Simulation summary

We ran r2SCAN on HSE06 geometries on Pt on Si's site in diamond cubic Si (space group Fd-3m) (charge +1, spin 1/2, about C3v symmetry, nucleus: Si with 4 Si at 2.35 to 2.37 Å, 7.79 Å from the atom with the most spin, mean of 3 alike) and found that its spin density integrated over the atom's Voronoi cell is 0.016 electrons.